r2SCAN+rVV10//rev-vdW-DF2 gives the surface reaction Rh(hfac)(CO)2* -> Rh(CF3C(O)CC(CF3)O)(CO)2* + H* over the (211) facet of Rh precovered with 11.2 B per nm² (1.78 nm² cell, hfac: hexafluoroacetylacetonate) (remark: the same calculation in rev-vdW-DF2 missed its lab check on clean surfaces' barriers; the surface itself rearranges; the slab's lower magnetic state isn't used; it binds differently on the clean surface) a difference in gas-referenced transition-state energy between the covered and clean surfaces (covered − clean) of 0.46 eV.

r2SCAN+rVV10//rev-vdW-DF2 predicts that the reaction N2O* → NO* + N* on Mo(110) precovered with 10.7 CO per nm² (1.12 nm² cell) (remark: the same calculation in rev-vdW-DF2 missed its lab check on clean surfaces' barriers; the barrier may be too high, as the path starts above the reactants' lowest state; the clean surface's value is doubtful) has a difference in gas-referenced transition-state energy between the covered and clean surfaces (covered − clean) of 1.74 eV.

optB88-vdW//rev-vdW-DF2 predicts that the surface reaction CH3OH(ads) → CH3O(ads) + H(ads) on Cp-covered Ru(0001) (1.3 Cp nm⁻²) (lateral cell area: 1.59 nm²) (remark: the same calculation in rev-vdW-DF2 missed its lab check on clean surfaces' barriers; the clean surface's cell may differ in width) has a difference in gas-referenced transition-state energy between the covered and clean surfaces (covered − clean) of -0.06 eV.

r2SCAN+rVV10//rev-vdW-DF2 predicts that N2O* → NO* + N* on Ir(111) precovered with 9.7 O/nm² (lateral cell area: 1.03 nm²) (remark: the same calculation in rev-vdW-DF2 missed its lab check on clean surfaces' barriers; the layer rearranges into a higher form than its reference, and a lower one may exist; the search may have missed a lower arrangement of the layer; it binds differently on the clean surface) has a difference in gas-referenced transition-state energy between the covered and clean surfaces (covered − clean) of 1.46 eV.